{"compound": "an O vacancy near the interface of GeO2 on Ge(001) (model 2)", "system": "1.5 Å into the Ge from interface 1, total charge 0, reaction: Ge-Ge + H2O → Ge-OH + H-Ge", "method": "r2SCAN+rVV10", "remark": "one path at one site in one model; the products have a lower arrangement; not checked against measurements", "relative energy of the final state (zero: separated neutral site and H2O gas molecule) [eV]": 0.79}